Calculated properties

With DFT-PBE, we obtain for L12 Ni$_3$Pd (remark: doubtful: it includes the strain energy of another functional's geometry) an energy of mixing from Ni and Pd in the Fm-3m structure of 32.44 meV/atom.
Calculations on NiPd$_3$ (Pm$\bar{3}$m, #221) with DFT (LDA) (remark: doubtful: it includes the strain energy of another functional's geometry) yield an energy of mixing from Ni and Pd in the Fm-3m structure of 37.64 meV/atom.
Calculations on L10 NiPd with DFT-PBE (remark: doubtful: the cell and its end members may not have kept one structure) yield an energy of mixing from Ni and Pd in the Fm-3m structure of 44.12 meV/atom.